First-principles data

We ran r²SCAN on Cl replacing Ni at the coincidence interface joining the Si-terminated (111) face of NiSi2 to the N-terminated (111) face of TiN (interfacial solute density of one atom per 0.88 nm², 7:12 surface cells in coincidence at 10.9°, TiN side strained by -2.8% and -2.8%) (remark: not checked against measurements; an idealized interface, with no sites tried inside the TiN) and found that its lowest segregation energy, referenced to a substitutional site in bulk NiSi2 (negative values favour segregation) is -3.86 eV.
We ran r²SCAN on Li on Al's site next to Sc on Al's site in wurtzite AlN (space group P63mc) (charge -2) and found that its atoms-in-molecules (AIM) charge of one nitrogen atom 1.3 Å from the defect's center is -2.15 e, its atoms-in-molecules (AIM) charge of one nitrogen atom 2.0 Å from the defect's center is -2.35 e, its mean Bader charge on 2 N atoms at 2.7 Å from the defect centre is -2.27 e, its mean Bader charge on 3 Al atoms at 2.7 Å from the defect centre is 2.40 e, its atoms-in-molecules (AIM) charge of one nitrogen atom 3.0 Å from the defect's center is -2.35 e and its atoms-in-molecules (AIM) charge of one nitrogen atom 3.1 Å from the defect's center is -2.35 e.
We ran one-shot HSE06 on r2SCAN+rVV10 orbitals and geometries on a free-standing (112) film of 8 cation layers cut from tetragonal (P42/nmc) ZrO2 (indexed on a 3.6 × 3.6 × 5.2 Å cell, with 1 NH3 taken up on each face per 37 Å² cell) (remark: not checked against measurements; the bare film is only metastable; it may have no barrier to the lower form; sensitive to the arrangement of H; only metastable) and found that its ionisation energy minus that of the adsorbate-free film (taken from the bulk valence band edge, mean of both sides) is 0.24 eV.
We ran PBEsol on (Ge, Ce)-codoped t-Hf0.5Zr0.5O2 (P42/nmc) with dopants on 3.12% and 3.12% of cation sites, respectively (σ = 0, single SQS configuration, Hf15Zr15GeCeO64) (remark: the same calculation in r2SCAN+rVV10 missed its lab check; functionals disagree widely) and found that its εr^S (static, mean) is 51.1, its minimum principal value of the static relative permittivity tensor at fixed strain is 21.0, its intermediate principal clamped static permittivity ε^S is 65.1 and its largest principal static εr at constant strain is 67.1.